At the r2SCAN level, 70SiO₂-30MgO glass (mol%) (remark: a learned potential made the glass) shows a per-atom formation energy of -2.903 eV atom⁻¹.
According to r2SCAN+D3, Sb₁₄Ge₁₂Se₅₉.₂S₁₄.₈ glass (remark: a learned potential made the glass) has a per-atom formation energy of -0.115 eV atom⁻¹.
At the r2SCAN level, 75SiO₂-13.1La₂O₃-11.9Y₂O₃ glass (mol%) (remark: a learned potential made the glass) shows a per-atom formation energy of -3.266 eV atom⁻¹.
At the r2SCAN level, 85.1SiO₂-10.3Al₂O₃-4.6Y₂O₃ glass (mol%) (remark: a learned potential made the glass) shows a per-atom formation energy of -2.997 eV atom⁻¹.
According to r2SCAN, 57.4SiO₂-40MgO-2.6Al₂O₃ glass (mol%) (remark: a learned potential made the glass) has a per-atom formation energy of -2.942 eV atom⁻¹.
At the r2SCAN level, amorphous Si78Mg14Y8 oxynitride with 37% N (remark: a learned potential made the glass) shows a per-atom formation energy of -2.211 eV atom⁻¹.
According to r2SCAN, amorphous Si50Ta28Al22 oxide (remark: a learned potential made the glass) has a per-atom formation energy of -2.942 eV atom⁻¹.
According to r2SCAN, Si₀.₅₉Al₀.₄₁O₀.₉₁₆N₀.₅₈₆ glass (remark: a learned potential made the glass) has a per-atom formation energy of -2.179 eV atom⁻¹.
According to r2SCAN, 58SiO₂-23.5Y₂O₃-18.5MgO glass (mol%) (remark: a learned potential made the glass) has a per-atom formation energy of -3.273 eV atom⁻¹.
At the r2SCAN level, 46MgO-44SiO₂-10TiO₂ glass (mol%) (remark: a learned potential made the glass) shows a per-atom formation energy of -2.954 eV atom⁻¹.
At the r2SCAN level, Si₀.₄₂Y₀.₄La₀.₁₈O₁.₂₀₂N₀.₃₃₉ glass (remark: a learned potential made the glass) shows a per-atom formation energy of -2.976 eV atom⁻¹.
According to r2SCAN, 64SiO₂-36MgO glass (mol%) (remark: a learned potential made the glass) has a per-atom formation energy of -2.906 eV atom⁻¹.